Calculated properties

Within r2SCAN, Pt$_2$NiO$_6$(10-10) surface (space group P-31m) (a half-occupied layer of NiO$_2$ termination above PtO$_2$) is found to have a sphere-integrated magnetic moment of the topmost nickel atoms of 1.04 μB.
Within r²SCAN+U, WLuO$_4$(001) surface (space group P2/c) (a half-occupied layer of O termination above a half-occupied layer of O and O) is found to have a sphere-integrated magnetic moment of the topmost tungsten atoms of 0.32 μB.
Within r2SCAN, EuF$_2$(110) surface (space group Fm-3m) (EuF$_2$ termination above EuF$_2$) is found to have a sphere-integrated magnetic moment of the topmost europium atoms of 6.74 μB.
Within r²SCAN+U, the (11-1) surface of CaMnSi2O6 (space group C2/c) (ending in CaO over Si) is found to have a sphere-integrated magnetic moment of the topmost manganese atoms of 4.12 μB.
Within r²SCAN+U, FeLi$_2$Br$_4$(010) surface (space group Cmmm) (a half-occupied layer of FeBr$_2$ termination above Br) is found to have a sphere-integrated magnetic moment of the topmost iron atoms of 3.61 μB.
Within r²SCAN+U, the (10-10) surface of Ba2CrNbO6 (space group P63/mmc) (ending in half a plane of O over Ba3Nb2O2) is found to have a sphere-integrated magnetic moment of the topmost chromium atoms of 2.29 μB.
Within r²SCAN+U+rVV10, C$_4$H$_{12}$N$_2$O$_{10}$P$_2$V$_2$(011) surface (space group P2$_1$/c) (O termination above H) is found to have a sphere-integrated magnetic moment of the topmost vanadium atoms of 0.69 μB.
Within r2SCAN, Ti$_3$Ge(100) surface (space group I-4) (Ti termination above Ge and Ti) is found to have a sphere-integrated magnetic moment of the topmost titanium atoms of 1.03 μB.
Within r2SCAN, the (110) surface of AuBe5-type ZrNi5 (space group F-43m) (ending in half a plane of Ni over ZrNi3) is found to have a sphere-integrated magnetic moment of the topmost nickel atoms of 0.56 μB.
Within r²SCAN+U, the (10-11) surface of ZnCoF6 (space group R-3) (ending in half a plane of Zn over F) is found to have a sphere-integrated magnetic moment of the topmost cobalt atoms of 0.79 μB.
Within r²SCAN+rVV10, NbMn$_2$Se$_6$(20-1) surface (space group C2/m) (2 Se termination above Se) is found to have a sphere-integrated magnetic moment of the topmost manganese atoms of 3.40 μB and a sphere-integrated magnetic moment of the topmost niobium atoms of 0.34 μB.
The (10-1) surface of Sr2MnMoO6 (space group P21/c) (ending in O over O and O) was studied in r²SCAN+U, where its sphere-integrated magnetic moment of the topmost manganese atoms equals 3.80 μB.